1. Sc2Al (P63/mmc): WC electronic density of states near the Fermi level (within about 0.2 eV) 1.328 states/eV per atom
2. rhombohedral Ti4VN5 (R-3m): DFT (PBEsol) electronic density of states near the Fermi level (within about 0.2 eV) 0.448 states/eV per atom
3. rhombohedral MgPtO2 (R-3m): DFT (PBE) electronic density of states near the Fermi level (within about 0.2 eV) 0.827 states/eV per atom, average electron speed at the Fermi level 2.432 10⁵ m/s
4. cubic Na3Hg (Fm-3m): rVV10 average volume per atom 28.1 Å³/atom
5. rhombohedral CdHgSeTe (R3m): DFT (r2SCAN) lowest zone-center optical phonon frequency (negative if imaginary) 23.05 cm⁻¹
6. trigonal Co5Ag2Cu (P3m1), under biaxial strain of -1.5% in the (0001) plane: MACE-MPA-0 (machine-learned potential) average volume per atom 12.8 Å³/atom
7. tetragonal SnSiC2 (P-4m2), under biaxial strain of +3% in the (110) plane: MACE-MPA-0 (machine-learned potential) lowest zone-center optical phonon frequency (negative if imaginary) 190.9 cm⁻¹
8. InAlO3 (R3c): hybrid DFT (HSE06) calculated minimum direct band gap 3.878 eV
9. tetragonal SMoO6 (P4/n): PET-MAD-S 1.6 (machine-learned potential) max. Γ phonon freq. (computed cell) 1223 cm⁻¹
10. trigonal HfSSe (P3m1), ordered P3m1 structure with 25% unlike-atom pairs: PBE+D3(BJ) average volume per atom 22.9 Å³/atom
11. Y3SbTe6, 2D sheet: DFT (PBEsol) (remark: doubtful) E_vac − E_VBM 5.93 eV
12. Ta5P6 (P63/mcm): DFT (PBE) (remark: doubtful: it includes the strain energy of another functional's geometry) heat of formation -0.58 eV per atom
13. BN, sheet, -1% biaxial strain in its plane: DFT (r2SCAN) electron affinity 0.78 eV
14. SrPbRu2O6 (Amm2): DFT (PBEsol) average volume per atom 12.0 Å³/atom
15. trigonal HfTiVN3 (P-3m1), ordered P-3m1 structure with 0% unlike-atom pairs: DFT (PBEsol) heat of formation -1.67 eV per atom
16. monoclinic Zr3TiN2 (Pm): DFT (PBEsol) average volume per atom 14.8 Å³/atom